DFT results

rock-salt NaBr (Fm-3m), (001) surface, 5.9 Å film by HSE06@PBE → VBM depth below vacuum 7.4 eV
TiBiRu2O6 (R3) by WC → maximum local spin moment 0.452 μB
trigonal Al2AsSb (P3m1, #156), (11-20)-oriented surface, film thickness 4.2 Å by HSEsol → calculated bandgap energy 2.3 eV
cubic Mn3IrN (Pm-3m, #221) by GGA-PBEsol (remark: doubtful) → electronic density of states near the Fermi level (within about 0.4 eV) 1.263 states/eV per atom
Zr2SnPtS8 (C2/m) by GGA-PBEsol (remark: doubtful: it includes the strain energy of another functional's geometry) → alloy formation enthalpy from the Imma parent compounds ZrSnS4 and ZrPtS4 -9.097 meV/atom
trigonal InGaSe2 (P3m1, #156), sheet, N = 3 layers by PBE+D3(BJ) (remark: doubtful) → EA 4.5 eV
trigonal K3S2O (P3, #143) by PBE+D2 (remark: doubtful: it includes the strain energy of another functional's geometry) → heat of formation -1.1 eV per atom
trigonal TiTaW2 (P-3m1, #164) by GGA-PBEsol → electronic density of states near the Fermi level (within about 0.4 eV) 0.995 states/eV per atom
Hf3SSe3Te2 (Cm), sheet, 2 layers by r2SCAN+D3(BJ) → EA 4.8 eV
orthorhombic InAl6P5As2 (Imm2, #44), Ge-for-P substitution (site 2 of 5), dopant: Ge, 10% by GGA-PBEsol → unit-cell edge length a 3.941 Å, length of lattice vector b 3.944 Å, c-axis lattice parameter 39.69 Å, average of the 4 shortest interatomic distances from the doping site 2.461 Å, ΔV/V (per-atom volumes) 1.123 %
triclinic TeSe5 (P1, #1), neutral Te-site vacancy, Te-rich case, periodic cell with 30 atoms by GGA-PBE → defect formation enthalpy ΔH_f 1.3 eV
tetragonal RbKBrI (P4/mmm, #123), (110)-oriented surface, film thickness 3.5 Å by GGA-PBE → mean nearest-neighbour (NN) spacing 3.538 Å, separation of the film's two opposite outermost atomic planes 0.000 Å, shortest nearest-neighbor distance 3.538 Å
tetragonal IrCu (P4/mmm, #123), (110)-oriented surface, film thickness 3.8 Å by r²SCAN → electronic density of states near the Fermi level (within about 0.2 eV) 2.451 states/eV per atom
Fe2AsI (P4mm), sheet, 2 layers by rev-vdW-DF2 → electronic density of states near the Fermi level (within about 0.2 eV) 0.673 states/eV per atom, spin polarisation of the electronic states near the Fermi level 7.49 %, maximum local spin moment 2.358 μB
GaAlN2 (P1), As substituting for N (site 3 of 6), 1 in 12 by r²SCAN → calculated maximum gap around the Fermi energy 1.774 eV, calculated electronic gap between occupied and empty levels 1.774 eV
rhombohedral Al2PAs (R3m, #160), (11-20)-oriented surface, film thickness 6.0 Å by HSEsol → calculated bandgap energy 1.0 eV
zinc-blende indium antimonide (F-43m, #216), (110)-oriented surface, film thickness 6.9 Å by WC (remark: doubtful: it includes the strain energy of another functional's geometry) → γ_surf 0.5 J m⁻²
monoclinic GeSi2N4 (Pm, #6), Sb-for-Ge substitution (site 1 of 2), 1 out of 4 by LAK → net spin magnetic moment per cell 1 μB, maximum local spin moment 0.216 μB
monoclinic GeSiN2O (P21, #4), (100)-oriented surface, film thickness 9.6 Å by HSEsol → calculated bandgap energy 4.4 eV
rhombohedral Mg2GeSiO6 (R3, #146), neutral O-site vacancy (site 1 of 2), 40-atom supercell, elemental reference states by GGA-PBEsol → defect formation enthalpy ΔH_f 5.2 eV
hexagonal MgBC (P-6m2, #187), (11-20)-oriented surface, film thickness 4.3 Å by GGA-PBEsol → mean nearest-neighbour (NN) spacing 1.832 Å, separation of the film's two opposite outermost atomic planes 3.851 Å, shortest nearest-neighbor distance 1.510 Å
trigonal ZrPtSe4 (P-3m1, #164), Al-for-Pt substitution, 1 out of 4 by PBE+D3(BJ) → unit-cell edge length a 3.713 Å, c-axis lattice parameter 11.18 Å, average of the 6 shortest interatomic distances from the doping site 2.546 Å, ΔV/V (per-atom volumes) -0.018 %
rhombohedral CoNiSi4 (R-3m, #166) by GGA-PBE → heat of formation -0.4 eV per atom
hexagonal Ta2W3CN4 (P-6m2, #187), O-for-N substitution (next to 6 W), dopant: O, 25% by GGA-PBE → electronic density of states near the Fermi level (within about 0.4 eV) 0.336 states/eV per atom